Simulation summary

- gaseous YI2⁻, singlet, anion of: yttrium diiodide: ωB97X-D3(BJ) harm. freq. (mode 1/4, ascending) 17 cm^-1, harm. freq. (mode 2/4, ascending) 23 cm^-1, harm. freq. (mode 3/4, ascending) 134 cm^-1, harm. freq. (mode 4/4, ascending) 241 cm^-1
- Al2O3 (R-3c), corundum-type structure, in shear on (0001) along [2-1-10], other stresses relaxed: RPBE true shear stress at a shear strain of 1.4% 1.67 GPa, true shear stress at a shear strain of 3.5% 4.13 GPa, true shear stress at a shear strain of 7% 7.99 GPa, true shear stress at a shear strain of 10.5% 11.2 GPa, true shear stress at a shear strain of 14% 13.5 GPa, true shear stress at a shear strain of 16.1% 14.1 GPa
- bare W(100), one impact of a neutral 15 eV He atom, incident along the normal, on a line that passes 1.16 Å from W at the top and 1.63 Å from W at the top, slab at 0 K, depths below the host's highest atom, negative above it: r²SCAN molecular dynamics (remark: one trajectory, not a mean) distance from the projectile to the nearest atom at 58.7 fs 3.67 angstrom
- free-standing wurtzite (P6_3mc) AlN(0001) slab with 6 cation layers, 2×2 cell, with 3 × (OH⁻ added on the positive face and H⁺ added on the negative face) per 33 Å² cell: r²SCAN+rVV10 (remark: not checked against measurements) average bond length in cation layer 1 from the positive polar surface 1.937 angstrom, average bond length in cation layer 2 from the positive polar surface 1.877 angstrom, average bond length in cation layer 3 from the positive polar surface 1.890 angstrom, average bond length in cation layer 4 from the positive polar surface 1.890 angstrom, average bond length in cation layer 5 from the positive polar surface 1.890 angstrom, average bond length in cation layer 6 from the positive polar surface 1.876 angstrom
- bare (010) surface of NiSi (space group Pnma, b < a and b < c), surface Si atom (bonded to 4 Ni and Si, and to N of the adsorbate; level with the adsorbate-free surface's top heavy atom) beside reacted trisilylamine (split into H7NSi3 (on Ni and Si), H (on Si) and H (on Ni)), coverage 0.89 per nm²: PBEsol ΔSCF on r²SCAN+rVV10 geometries (remark: its lab check passed, but had no case like this; the thin slab distorts; the surface is metastable, as it has a lower form; other products may be lower) Si 2p3/2 XPS peak position on a Fermi-referenced binding-energy scale calibrated with one measured line 99.97 eV, Si 2p3/2 chemical shift referenced to the substrate's own Si 2p3/2 line 0.20 eV
- aqueous cleavage of the Si-O bond of SiF2-O in the ring SiF2O(SiH2O)2 (a cluster model of strained SiO2) by F⁻, 3 further explicit waters, etchant at 1 mol/L, associative path: DLPNO-CCSD(T)/CBS//B3LYP-D4 plus ωB97M-V/SMD solvation (remark: this method missed its lab check) ΔG(separated reactants → reactant complex) at 25 °C 17.8 kJ mol⁻¹, Gibbs energy change from the separated reactants to the first intermediate (adduct) at 25 °C 1.3 kJ mol⁻¹, free energy of the second transition state (formation of the Si–O bond) relative to the isolated reactants at 25 °C 13.6 kJ mol⁻¹, G_rel of intermediate 2 (adduct, 25 °C, reference: reactants at infinite separation) 2.7 kJ mol⁻¹, Gibbs free energy at 25 °C of the 3rd activated complex (Si-O bond scission plus 3 hydrogen transfers) minus that of the isolated reactants 48.7 kJ mol⁻¹, Gibbs free energy of the product complex relative to the separated reactants at 25 °C -20.5 kJ mol⁻¹
- LaF3 (0001), ligand transfer F* + AlCl(CH3)2 → Cl* + AlF(CH3)2, which hands Cl to a top La atom (originally bonded to 9 F), 1.33 nm² cell: r²SCAN+rVV10 ZPE correction to E_ads before reaction 0.05 eV, zero-point energy correction to the reaction energy, from separated reactants to separated products 0.01 eV
- 2H-MoS2 (#194), strontium-for-molybdenum substitution, in the growth that favours it most, with chemical potentials relative to the elements of -4.94 eV for Sr and -2.97 eV for Mo: r²SCAN+rVV10 with HSE06 band edges (remark: a lower state may be missing; not checked against measurements) formation energy in the -1 charge state with the Fermi level at the valence band maximum 7.11 eV, formation energy in the -2 charge state with the Fermi level at the valence band maximum 8.04 eV, formation energy (EF = Eg/2) 6.37 eV
- gas-phase reaction Ru(C2H5)Cp(CO)2 + Si(NH2)4 → Ru(NHSi(NH2)3)(C2H5)(CO)2 + CpH, second reactant: a molecular model of an amino group; surface modeled: silicon nitride: ωB97X-D3(BJ) (ωB97X-V for some structures) (remark: the new group bends back onto the metal, which a surface may not allow) entropy change of the reaction at 298 K and 1 bar 9.9 J/(mol K), zero-point energy correction to the reaction enthalpy -3.6 kJ mol⁻¹
- clean Rh(111) surface, F atom (bonded to W; one of 3 alike) of intact adsorbed WF6, coverage 1.01 per nm²: r²SCAN+rVV10 length of the F–W bond 1.87 angstrom, vertical distance above the highest heavy atom of the adsorbate-free surface 2.9 angstrom
- a Ge dangling bond (backed by three Ge) near the interface of GeO2 on Ge(001) (model 2), 2.3 Å into the Ge from interface 1: DFT-HSE06 (remark: one site in one model; one charge is only metastable; this method failed its lab check on Si and SiC) thermodynamic transition level ε(+1/0) relative to the Ge valence band maximum -0.24 eV, thermodynamic transition level ε(0/-1) relative to the Ge valence band maximum -0.02 eV
- reaction Ru(CH3NC(CH3)NCH2)(Me-amd)(CO)2* → Ru(Me-amd)(CO)2* + CH3NC(CH3)NCH2* on Ru/Si-terminated CsCl-type RuSi(110), Me-amd: N,N'-dimethylacetamidinate: rev-vdW-DF2 (remark: this method puts whole depositions too far uphill) reaction energy with each species adsorbed separately -0.80 eV